Computed values

| crystal | case | functional | remark | net Sc loading per cycle at T = 100 °C [atoms/nm²] | net Sc loading per cycle at T = 200 °C [atoms/nm²] | net Sc loading per cycle at T = 300 °C [atoms/nm²] | net Sc loading per cycle at T = 400 °C [atoms/nm²] |
|---|---|---|---|---|---|---|---|
| thermal ALD of ScSi from sequential ScI3 and then SiH3CH3 pulses on mixed Sc/Si-terminated ScSi(010) (c < a < b axis setting) | doses: 10 Pa for 2 s then 100 Pa for 10 s, with 5 s purges | a mean-field microkinetic model on r2SCAN+rVV10//rev-vdW-DF2 (worse than guessing on published processes) | this model missed its lab check; the model has no silicide that is richer in Si; no growth of ScSi; that may be false, as this functional puts deposition too far uphill | 0.00 | 0.00 | 0.00 | 0.00 |